First-principles data

Calculations on hexagonal Zr3Al3C5(0001) surface (P6_3/mmc) (slab: large) with the study of adsorption in BEEF-vdW (on RPBE's structures) yield a Bayesian error estimate σ for the adsorption energy of chlorine (BEEF-vdW) of 0.15 eV, a BEEF-vdW ensemble spread in ΔE_ads(OH) of 0.19 eV and a BEEF-vdW ensemble uncertainty in the adsorption energy difference between Cl and OH of 0.08 eV.
Calculations on orthorhombic LaMg3Ru(101) surface (Pnma) (slab: large) with the study of adsorption in BEEF-vdW (on RPBE's structures) yield a Bayesian error estimate σ for the adsorption energy of chlorine (BEEF-vdW) of 0.28 eV.
Calculations on monoclinic Hf2Ti3C4(010) surface (C2/m) (slab: large) with the study of adsorption in BEEF-vdW (on RPBE's structures) yield a Bayesian error estimate σ for the adsorption energy of chlorine (BEEF-vdW) of 0.26 eV.
With the study of adsorption in BEEF-vdW (on RPBE's structures), we obtain for rhombohedral Au6Zn8Sn(12-32) surface (R-3) (slab: large) a Bayesian error estimate σ for the adsorption energy of chlorine (BEEF-vdW) of 0.15 eV, a BEEF-vdW ensemble spread in ΔE_ads(OH) of 0.17 eV and a BEEF-vdW ensemble uncertainty in the adsorption energy difference between Cl and OH of 0.08 eV.
With the study of adsorption in BEEF-vdW (on RPBE's structures), we obtain for hexagonal Mg9In(0001) surface (P-6m2) (slab: large) a Bayesian error estimate σ for the adsorption energy of chlorine (BEEF-vdW) of 0.26 eV.
Calculations on trigonal KNi2S2(0001) surface (P-3m1) (slab: large) with the study of adsorption in BEEF-vdW (on RPBE's structures) yield a Bayesian error estimate σ for the adsorption energy of chlorine (BEEF-vdW) of 0.15 eV.
With the study of adsorption in BEEF-vdW (on RPBE's structures), we obtain for trigonal LiNi2Se2(0001) surface (P-3m1) a Bayesian error estimate σ for the adsorption energy of chlorine (BEEF-vdW) of 0.25 eV.
Calculations on the (0001) surface of Al7C3N3 (P63mc) with the study of adsorption in BEEF-vdW (on RPBE's structures) yield a Bayesian error estimate σ for the adsorption energy of chlorine (BEEF-vdW) of 0.32 eV.